Calculations on Bi substituting for Sn (site 2 of 2) in Sn3Te4 in R-3m (1 in 12) with r²SCAN (remark: doubtful: it includes the strain energy of another functional's geometry) yield an energy of substitution of 0.02 eV.
With r²SCAN, we obtain for a Co atom occupying a Pt lattice site in Pt2Ni3 in R-3m, #166 (1 of 14 replaced) an energy of substitution of 0.01 eV.
With r²SCAN+rVV10+SOC, we obtain for an Au atom occupying a Pt lattice site in Hf2PtNiSi2 in R3m, #160 (1 of 4 replaced) an energy of substitution of 2.14 eV.
Calculations on a Mo atom occupying a Nb lattice site in NbAsTe in C2/m, #12 (1 of 10 replaced) with r²SCAN yield an energy of substitution of 1.46 eV.
With GGA-PBEsol, we obtain for a Sb atom occupying a Sn lattice site in Ti5Ga2Sn in Fmmm, #69 (1 of 4 replaced) an energy of substitution of -0.60 eV.
With PET-MAD-S 1.6 (machine-learned potential), we obtain for a Hg atom occupying a Ga lattice site in Sc6Ga2N in Fm-3m, #225 (1 of 8 replaced) an energy of substitution of 0.31 eV.
Calculations on a La atom occupying an Y lattice site (14-fold site) in Y4RuPt3 in P4/mmm, #123 (1 of 16 replaced) with rMS-RPBEl (remark: doubtful: it includes the strain energy of another functional's geometry) yield an energy of substitution of 0.48 eV.
With mBEEF, we obtain for an In atom occupying a Hg lattice site in Li2HgBr4 in P-42m, #111 (1 of 4 replaced) (remark: doubtful: it includes the strain energy of another functional's geometry) an energy of substitution of -0.32 eV.
With HSE06+D3(BJ), we obtain for a Br atom occupying a S lattice site in 1T-niobium(IV) sulfide (1 of 18 replaced) an energy of substitution of -0.67 eV.
Calculations on a Zr atom occupying a Hf lattice site in Sr2HfSnO6 in P2_1/c, #14 (1 of 4 replaced) with HSE (remark: doubtful: it includes the strain energy of another functional's geometry) yield an energy of substitution of 0.40 eV.
With GGA-PBEsol, we obtain for an Au atom occupying a Mg lattice site in MgCoF5 in C2/c, #15 (1 of 8 replaced) (remark: not the ground state) an energy of substitution of 8.55 eV.
Calculations on a Te atom occupying a P lattice site (site 2 of 6) in Ga2B2P3Sb in P1, #1 (1 of 12 replaced) with MACE-MPA-0 (machine-learned potential) yield an energy of substitution of 0.90 eV.
Calculations on a Cl atom occupying a S lattice site (site 3 of 3) in Hg5ZnS3Se3 in P3m1, #156 (1 of 9 replaced) with r²SCAN+SOC (remark: doubtful: it includes the strain energy of another functional's geometry) yield an energy of substitution of -0.15 eV.
Calculations on Rb substituting for K (site 2 of 2) in K2NaNbO4 in I-4 (1 in 10) with optB88-vdW (remark: doubtful: it includes the strain energy of another functional's geometry) yield an energy of substitution of -0.44 eV.
Calculations on an I atom occupying a Se lattice site (site 3 of 3) in CdZn2Se3 in Cc, #9 (1 of 18 replaced) with r²SCAN (remark: doubtful) yield an energy of substitution of 1.91 eV.
Calculations on a Cu atom occupying a Ni lattice site in MgNiSi in P4/nmm, #129 (1 of 8 replaced) with DFT-LDA (remark: doubtful: it includes the strain energy of another functional's geometry) yield an energy of substitution of 0.81 eV.
Calculations on a Si atom occupying an Al lattice site in Zn7Al in Fm-3m, #225 (1 of 4 replaced) with HSE (remark: doubtful) yield an energy of substitution of 0.72 eV.
Calculations on In substituting for Al (site 1 of 4) in Al in P31m (1 in 54) with HSE yield an energy of substitution of 0.77 eV.
With BEEF-vdW, we obtain for Ir substituting for Co (site 1 of 3) in RuCo5Al6 in C2/m (1 in 15) (remark: doubtful: it includes the strain energy of another functional's geometry) an energy of substitution of -0.70 eV.
Calculations on an Al atom occupying a Ga lattice site (site 2 of 2) in In2GeGa2Te5 in Cm, #8 (1 of 6 replaced) with r²SCAN+SOC (remark: doubtful: it includes the strain energy of another functional's geometry) yield an energy of substitution of -0.16 eV.
With SevenNet-l3i5 (machine-learned potential), we obtain for a Gd atom occupying an Ag lattice site in chalcopyrite silver aluminum ditelluride (1 of 10 replaced) an energy of substitution of -1.49 eV.
With TM, we obtain for Be substituting for Ru in RuB2 in Pmmn (1 in 8) (remark: doubtful: it includes the strain energy of another functional's geometry) an energy of substitution of 2.27 eV.
With BEEF-vdW, we obtain for a Ge atom occupying an Al lattice site (next to 3 Cu and 3 Pt) in Pt2NiCuAl6 in P3m1, #156 (1 of 24 replaced) an energy of substitution of 1.32 eV.
With GGA-PBEsol, we obtain for P substituting for N (next to 3 Mg and 3 Ta) in Mg4Ta3MnN8 in R-3m (1 in 16) an energy of substitution of 4.27 eV.